Simulation summary

| crystal | space group | functional | result |
|---|---|---|---|
| Sr2BN2Cl | Pnma | r²SCAN | ⟨q_Bader⟩(Sr) 1.58 e; ⟨q_Bader⟩(B) 2.11 e; ⟨q_Bader⟩(N) -2.21 e; ⟨q_Bader⟩(Cl) -0.85 e |
| LaNiGe2 | Cmcm | r²SCAN | ⟨q_Bader⟩(La) 1.51 e; ⟨q_Bader⟩(Ni) -0.45 e; ⟨q_Bader⟩(Ge) -0.53 e |
| Sr8Mg | I4/mmm | r²SCAN | ⟨q_Bader⟩(Sr) 0.26 e; ⟨q_Bader⟩(Mg) -2.09 e |
| CsTl2Sn2Cl7 | Imm2 | r2SCAN+rVV10 | ⟨q_Bader⟩(Cs) 0.90 e; ⟨q_Bader⟩(Tl) 0.73 e; ⟨q_Bader⟩(Sn) 1.30 e; ⟨q_Bader⟩(Cl) -0.71 e |